{"compound": "individual Sr atom on free-standing graphene with a pore-6 defect (six atoms of one ring removed), its 6 edge atoms each decorated with a single F", "method": "HSE06+rVV10 on r2SCAN+rVV10 geometries", "remark": "the same calculation in r2SCAN+rVV10 missed its lab check", "transition-state energy for penetration relative to the free atom [eV]": -0.84, "transition-state energy for passing through the sheet, relative to an adatom on the pristine sheet [eV]": 0.18}
{"compound": "single P atom on free-standing 1H-WSe2 (monolayer), two Se vacancies, one per face, at the shortest possible distance", "method": "HSE06-D3(BJ) on r2SCAN+rVV10 geometries", "remark": "r2SCAN+rVV10 missed the one such barrier measured; bonds of the sheet break open; partly strain, at r2SCAN+rVV10's lattice constant", "transition-state energy for permeation relative to the free atom [eV]": -3.96, "energy relative to an adatom on the pristine sheet, at the transition state for passing through [eV]": -3.45}
{"compound": "one Mn atom on free-standing monolayer InSe with one Se vacancy in the upper face", "method": "RPBE on r2SCAN+rVV10 geometries", "remark": "the same calculation in r2SCAN+rVV10 missed its lab check", "transition-state energy for penetration relative to the free atom [eV]": -0.72, "transition-state energy for passing through the sheet, relative to an adatom on the pristine sheet [eV]": -0.37}
{"compound": "h-BN monolayer (free-standing) with a four-atom hole from one N and its three neighbours, 6 rim atoms swapped for O, plus one Se atom", "method": "HSE06-D3(BJ) on r2SCAN+rVV10 geometries", "remark": "r2SCAN+rVV10 missed the one such barrier measured; partly strain, at r2SCAN+rVV10's lattice constant", "transition-state energy for permeation relative to the free atom [eV]": 1.16, "energy relative to an adatom on the pristine sheet, at the transition state for passing through [eV]": 1.64}
{"compound": "one Br atom on free-standing monolayer h-BN with a four-atom hole (one B and its three neighbours)", "method": "r2SCAN+rVV10", "remark": "not checked against measurements; roughly relaxed, and needn't be a minimum or a saddle", "energy relative to the gas-phase atom at the neck of the widest pore [eV]": 1.32}
{"compound": "one H atom on free-standing monolayer h-BN with a four-atom hole (one N and its three neighbours)", "method": "r2SCAN+rVV10", "remark": "not checked against measurements; roughly relaxed, and needn't be a minimum or a saddle", "energy relative to the gas-phase atom at the neck of the widest pore [eV]": 0.35}
{"compound": "individual Br atom on a defect-free, free-standing trigonal prismatic (1H) WSe2 monolayer", "method": "RPBE-D3(0) on r2SCAN+rVV10 geometries", "remark": "r2SCAN+rVV10 missed the one such barrier measured; bonds of the sheet break open; new bonds form within the sheet; partly strain, at r2SCAN+rVV10's lattice constant", "transition-state energy for permeation relative to the free atom [eV]": 7.18, "energy of the penetration transition state referenced to ½ Br2 [eV]": 8.30}
{"compound": "single Hf atom on freestanding 1T-HfS2 monolayer with two S vacancies at nearest sites on opposite faces", "method": "RPBE on r2SCAN+rVV10 geometries", "remark": "the same calculation in r2SCAN+rVV10 missed its lab check", "transition-state energy for penetration relative to the free atom [eV]": -3.01, "transition-state energy for passing through the sheet, relative to an adatom on the pristine sheet [eV]": 1.18}
{"compound": "one Mg atom on free-standing monolayer 1T-PtSe2 with one Pt vacancy", "method": "rev-vdW-DF2 on r2SCAN+rVV10 geometries", "remark": "the same calculation in r2SCAN+rVV10 missed its lab check; may not be converged", "transition-state energy for penetration relative to the free atom [eV]": -1.02, "transition-state energy for passing through the sheet, relative to an adatom on the pristine sheet [eV]": -0.30}
{"compound": "one Fe atom on suspended single-layer 1H-WS2 with one O substituting for S on the upper side", "method": "RPBE on r2SCAN+rVV10 geometries", "remark": "the same calculation in r2SCAN+rVV10 missed its lab check; the path crosses beside the opening", "transition-state energy for penetration relative to the free atom [eV]": 1.60, "transition-state energy for passing through the sheet, relative to an adatom on the pristine sheet [eV]": 2.82}
{"compound": "one Cl atom on free-standing graphene with a divacancy whose 4 rim atoms are replaced by N and O in turn", "method": "RPBE-D3(0) on r2SCAN+rVV10 geometries", "remark": "r2SCAN+rVV10 missed the one such barrier measured; bonds of the sheet break open; partly strain, at r2SCAN+rVV10's lattice constant", "transition-state energy for permeation relative to the free atom [eV]": 0.96, "energy of the penetration transition state referenced to ½ Cl2 [eV]": 2.26, "energy relative to an adatom on the pristine sheet, at the transition state for passing through [eV]": 1.95}
{"compound": "one S atom on free-standing monolayer 1H-WS2 with one S vacancy in the upper face", "method": "HSE06-D3(BJ) on r2SCAN+rVV10 geometries", "remark": "r2SCAN+rVV10 missed the one such barrier measured; bonds of the sheet break open; the guest pulls one of the sheet's atoms from its place; changing places with one of the sheet's atoms may be far easier; partly strain, at r2SCAN+rVV10's lattice constant", "transition-state energy for permeation relative to the free atom [eV]": 1.11, "energy relative to an adatom on the pristine sheet, at the transition state for passing through [eV]": 3.04}
{"compound": "one O atom on free-standing monolayer h-BN with a four-atom hole (one N and its three neighbours)", "method": "r2SCAN+rVV10", "remark": "r2SCAN+rVV10 missed the one such barrier measured; bonds of the sheet break open", "transition-state energy for permeation relative to the free atom [eV]": -5.13, "energy of the penetration transition state referenced to ½ O2 [eV]": -2.32, "energy relative to an adatom on the pristine sheet, at the transition state for passing through [eV]": -3.58}
{"compound": "one Ta atom on suspended single-layer 1H-MoTe2 with one O substituting for Te on the upper side", "method": "rev-vdW-DF2 on r2SCAN+rVV10 geometries", "remark": "the same calculation in r2SCAN+rVV10 missed its lab check; the top is a crossing of two electronic states; the path crosses beside the opening", "transition-state energy for penetration relative to the free atom [eV]": -2.10, "transition-state energy for passing through the sheet, relative to an adatom on the pristine sheet [eV]": 0.12}
{"compound": "one Ta atom on free-standing pristine monolayer MoS2 in the 1H phase, under 6% biaxial tension", "method": "r2SCAN+rVV10", "remark": "this method missed its lab check; the top is a crossing of two electronic states", "transition-state energy for penetration relative to the free atom [eV]": -5.07, "transition-state energy of through-layer migration, bulk tantalum as reference [eV]": 3.23}
{"compound": "one Mn atom on free-standing monolayer 1T-SnS2 with one S vacancy in the upper face", "method": "rev-vdW-DF2 on r2SCAN+rVV10 geometries", "remark": "the same calculation in r2SCAN+rVV10 missed its lab check; may not be converged", "transition-state energy for penetration relative to the free atom [eV]": -2.90, "transition-state energy for passing through the sheet, relative to an adatom on the pristine sheet [eV]": 0.52}
{"compound": "Sr/1H-NbS2 free-standing monolayer with one S2 double vacancy, both S atoms of a column removed (one Sr atom)", "method": "rev-vdW-DF2", "remark": "the same calculation in r2SCAN+rVV10 missed its lab check", "transition-state energy for penetration relative to the free atom [eV]": -1.15, "transition-state energy of through-layer migration, bulk strontium as reference [eV]": 0.43, "transition-state energy for passing through the sheet, relative to an adatom on the pristine sheet [eV]": 3.96}
{"compound": "one Se atom on free-standing monolayer 1H-WSe2 with two Se vacancies, one in each face and as close as they can be", "method": "RPBE-D3(0) on r2SCAN+rVV10 geometries", "remark": "r2SCAN+rVV10 missed the one such barrier measured; bonds of the sheet break open; changing places with one of the sheet's atoms may be far easier; partly strain, at r2SCAN+rVV10's lattice constant", "transition-state energy for permeation relative to the free atom [eV]": -1.83, "energy relative to an adatom on the pristine sheet, at the transition state for passing through [eV]": -0.49}
{"compound": "one niobium atom on an unsupported 1T-phase SnS2 monolayer with one sulfur vacancy on the upper side", "method": "RPBE on r2SCAN+rVV10 geometries", "remark": "the same calculation in r2SCAN+rVV10 missed its lab check; may not be converged", "transition-state energy for penetration relative to the free atom [eV]": -4.97, "transition-state energy for passing through the sheet, relative to an adatom on the pristine sheet [eV]": 0.19}